Computed values

TPSSh gives MgZn3STe3 [Amm2] a calculated direct gap E_g,dir of 1.303 eV.